Simulation summary

Q: What does r2SCAN+rVV10//rev-vdW-DF2 give for CH<sub>2</sub>CNH adsorbed on the (100) facet of NiAl with Al as the terminating layer (remark: the same calculation in rev-vdW-DF2 missed its lab check)?
A: The adsorption energy (negative values indicate binding) is -3.68 eV and the formation energy relative to CH<sub>4</sub>(g), NH<sub>3</sub>(g) and H<sub>2</sub>(g) is 1.10 eV.

Task: estimate the optB88-vdW//rev-vdW-DF2 result for SiH<sub>3</sub>CH<sub>3</sub> adsorbed on the Si-terminated (111) face of C54-type TiSi<sub>2</sub> after preadsorption of 8.8 Br atoms per nm² (1.36 nm² cell) (remark: the same calculation in rev-vdW-DF2 missed its lab check on clean surfaces; the surface itself rearranges; an adsorbed state may be short-lived; the layer has a lower arrangement that the search missed; the search may have missed a lower arrangement of the layer; may include a further rebuilding of the surface; the layer is metastable).
Answer: adsorption energy (negative values indicate binding) -0.36 eV

Q: What does r2SCAN+rVV10//rev-vdW-DF2 give for Cu(hfac)(cod) adsorbed on Al-terminated θ-CuAl2(001) precovered with 13.7 H per nm² (1.83 nm² cell, cod: 1,5-cyclooctadiene, hfac: hexafluoroacetylacetonate) (remark: the same calculation in rev-vdW-DF2 missed its lab check on clean surfaces; the surface itself rearranges; the layer rearranges into a higher form than its reference, and a lower one may exist; an adsorbed state may be short-lived; it may split as it lands; may include a further rebuilding of the surface)?
A: The adsorption energy (negative values indicate binding) is -3.49 eV.

Q: What does RPBE//rev-vdW-DF2 give for adsorbed H<sub>2</sub> on the Al/Cu-terminated (001) facet of the η2 phase of CuAl (lattice parameters a > c > b) (remark: the same calculation in rev-vdW-DF2 missed its lab check)?
A: The adsorption energy (negative values indicate binding) is 0.01 eV.

Task: estimate the rev-vdW-DF2 result for SiH<sub>4</sub> adsorbed on a PtSi(011) slab (axes b < a < c), Si-terminated and precovered with 10.1 F per nm² (1.58 nm² cell) (remark: this method missed its lab check on clean surfaces; the surface itself rearranges; the layer rearranges into a lower form than its reference; an adsorbed state may be short-lived; it may split as it lands; the layer has a lower arrangement that the search missed; may include a further rebuilding of the surface).
Answer: adsorption energy (negative values indicate binding) -0.14 eV and ΔΔE_ads vs. clean surface (positive = weaker binding) 0.08 eV

Task: estimate the RPBE//rev-vdW-DF2 result for CH3OH adsorbed on Mo(110) precovered with 1.1 PhMe per nm² (1.75 nm² cell) (remark: the same calculation in rev-vdW-DF2 missed its lab check on clean surfaces).
Answer: adsorption energy (negative values indicate binding) -0.15 eV

Q: What does r2SCAN+rVV10//rev-vdW-DF2 give for CH3 adsorbed on Al-terminated Al3Ti(110) precovered with 12.1 C per nm² (1.4 nm² cell) (remark: the same calculation in rev-vdW-DF2 missed its lab check on clean surfaces; the surface itself rearranges; the layer rearranges into a lower form than its reference; the search may have missed a lower arrangement of the layer; may include a further rebuilding of the surface)?
A: The adsorption energy (negative values indicate binding) is -2.53 eV and the ΔΔE_ads vs. clean surface (positive = weaker binding) is -0.77 eV.

Task: estimate the rev-vdW-DF2//r2SCAN+rVV10 result for CHF<sub>3</sub> adsorbed on fluorinated bixbyite In<sub>2</sub>O<sub>3</sub>(111) with 3.4 bridging F per nm² (coverage 0.56 per nm², intact) (remark: not checked against measurements).
Answer: E<sub>ads</sub> (negative for stable adsorption) -0.39 eV